Computed values

| formula | symmetry | method | result | experiment |
|---|---|---|---|---|
| AuLiSn | P6$_3$/mmc | DFT-r2SCAN | second-order elastic constant C$_{11}$ 123 GPa; second-order elastic constant C$_{12}$ 83.6 GPa; second-order elastic constant C$_{13}$ 29.9 GPa; second-order elastic constant C$_{33}$ 109 GPa; second-order elastic constant C$_{44}$ 8.3 GPa | - |
| La$_3$NSeTe | P2$_1$/m | r2SCAN+rVV10 | occupation n_5s per Te atom 1.6; mean energy of the filled tellurium 5s states measured from the Fermi level -11.88 eV; occupation n_5p per Te atom 4.5; mean energy of the filled tellurium 5p states measured from the Fermi level -3.59 eV; occupation n_4p per Se atom 4.4; mean energy of the filled selenium 4p states measured from the Fermi level -4.29 eV | - |
| CaNb10O18 | Pc | DFT-r2SCAN | r2SCAN gap without SOC 0.37 eV | - |
| Ga$_4$IrNi$_3$ | I4/mmm | DFT-r2SCAN | total spin magnetization with SOC 0.51 μB per formula unit | - |
| CuHfZnZr | F$\bar{4}$3m | DFT-r2SCAN | mean Bader atomic volume of hafnium 16.5 Å3; mean Bader atomic volume of zirconium 16.0 Å3; mean Bader atomic volume of copper 18.7 Å3; mean Bader atomic volume of zinc 19.2 Å3 | - |
| Cl$_6$Li$_2$RbY | R$\bar{3}$ | r2SCAN+rVV10 | hole effective mass in the ab plane 2.7 m0 | - |
| Cu2GeTeSe2 | Imm2 | DFT-r2SCAN | B$_0$ 63 GPa | - |
| magnesium | R$\bar{3}$m | DFT-r2SCAN | shear modulus μ 21.6 GPa; Young's modulus (Y) 54.7 GPa; lateral contraction ratio ν 0.27; D$_{calc}$ 1.78 g/cm³; bulk modulus under hydrostatic loading 39.4 GPa; universal elastic anisotropy (A$_U$) 0.07 | Mg (hcp, P63/mmc): shear modulus = 16.7 GPa (single crystal, minimum over crystal directions), Young's modulus = 44.3 GPa (polycrystal), Poisson's ratio = 0.28; Mg (hexagonal, P63/mmc): density = 1.7 g/cm³, bulk modulus = 36.9 GPa (single crystal, 0 K, Reuss value from single-crystal elastic constants) |
| CaCl$_8$Co$_2$K | P$\bar{1}$ | r2SCAN+U+rVV10 | minimum cobalt–chlorine bond distance d$_{min}$ 2.20 Å; minimum calcium–chlorine bond distance d$_{min}$ 2.71 Å; minimum potassium–chlorine bond distance d$_{min}$ 3.35 Å | - |
| MgMnMo2N4 | P2/c | DFT-r2SCAN | shear modulus μ 151 GPa; Young's modulus (Y) 378 GPa; lateral contraction ratio ν 0.25; D$_{calc}$ 6.83 g/cm³; bulk modulus under hydrostatic loading 255 GPa; universal elastic anisotropy (A$_U$) 0.92 | - |
| AsInPd$_5$ | P4/mmm | DFT-r2SCAN | imaginary part of the interband dielectric function at 3 eV 10; imaginary part of the interband dielectric function at 5 eV 5.3 | - |
| diamond (carbon) | - | r2SCAN + spin-orbit coupling | depth of the split-off band below the valence-band maximum 0.013 eV; spin splitting ΔE$_{VB}$ 0.00 meV; VB spin-splitting coefficient α 0.00 eV Å; spin splitting of the conduction band 0.00 meV; spin-splitting strength α in the conduction band 0.00 eV Å | - |
| CuF$_6$Sr$_2$ | Cmce | DFT-r2SCAN | shear modulus μ 31.4 GPa; Young's modulus (Y) 82.3 GPa; lateral contraction ratio ν 0.31; D$_{calc}$ 4.37 g/cm³; bulk modulus under hydrostatic loading 72.4 GPa; universal elastic anisotropy (A$_U$) 0.08 | CuF6Sr2 (P-4b2): density = 4.29 g/cm³ (powder, direct density measurement) |
| CuPbTm | P6$_3$mc | DFT-r2SCAN | occupation n_5d per Tm atom 2.2; mean energy of the filled thulium 5d states measured from the Fermi level -2.73 eV; occupation n_3d per Cu atom 9.7; mean energy of the filled copper 3d states measured from the Fermi level -3.55 eV; occupation n_6s per Pb atom 1.5; mean energy of the filled lead 6s states measured from the Fermi level -9.61 eV | - |
| CmSb$_5$O$_{12}$ | R$\bar{3}$m | DFT-r2SCAN | formation enthalpy -1.82 eV/atom | - |
| Ag$_4$HfTe$_4$ | I$\bar{4}$2m | r2SCAN + spin-orbit coupling | r2SCAN E$_g$ w/ SOC 1.76 eV | - |
| Al$_2$O$_7$Si$_2$ | C2/c | DFT-r2SCAN | main component V$_{zz}$ of the EFG tensor at Al -2.60 ×10²¹ V/m²; quadrupole asymmetry parameter for aluminum 0.40; magnitude of the Al quadrupole coupling constant 9.23 MHz; highest NQR transition frequency for Al 2.69 MHz; main component V$_{zz}$ of the EFG tensor at Si -1.98 ×10²¹ V/m²; quadrupole asymmetry parameter for silicon 0.47 | - |
| Tl2ZrSi3O9 | P63/m | DFT-r2SCAN | occupation n_3p per Si atom 0.9; centre of gravity of the occupied Si 3p states with respect to the top of the valence band -4.59 eV; occupation n_2p per O atom 5.1; centre of gravity of the occupied O 2p states with respect to the top of the valence band -2.70 eV | - |
| Au$_2$In$_3$Pd$_3$ | P6$_3$/mcm | DFT-r2SCAN | Re(ε) at 633 nm -9.5; imaginary part of the dielectric function at 633 nm 10 | - |
| Ba2VN3 | Cmce | DFT-r2SCAN | density of states effective mass for electrons 1.1 m0; effective conduction band density of states (300 K) 2.7e+19 cm⁻³; gap to the next-higher conduction band 0.05 eV; m$_h$* 1.8 m0; hole density-of-states effective mass 1.7 m0; 300 K effective density of valence-band states N$_V$ 5.7e+19 cm⁻³ | - |
| Mn2VF8 | I-42m | r2SCAN+U shifted to the HSE06 gap | refractive index perpendicular to the c axis at 589 nm 3.05; refractive index at 589 nm for light polarized along c 2.54 | - |
| CuPdZn$_2$ | Fm$\bar{3}$m | DFT-r2SCAN | Drude plasma energy ħΩ_p 9.13 eV; root mean square (RMS) electron velocity on the Fermi surface 12.1 ×10⁵ m/s; figure of merit ρ$_{0λ}$ 7.15 ×10⁻¹⁶ Ω m² | - |
| C$_{13}$H$_8$CuN$_7$S | P2$_1$/m | r2SCAN+rVV10 | main component V$_{zz}$ of the EFG tensor at Cu -4.15 ×10²¹ V/m²; quadrupole asymmetry parameter for copper 0.62; magnitude of the Cu quadrupole coupling constant 22.1 MHz; highest NQR transition frequency for Cu 11.7 MHz; main component V$_{zz}$ of the EFG tensor at S 21.5 ×10²¹ V/m²; quadrupole asymmetry parameter for sulfur 0.21 | - |
| CuMgPtZn | I$\bar{4}$m2 | DFT-r2SCAN | reflectance dip wavelength 460 nm; minimum reflectance of the dip 42 % | - |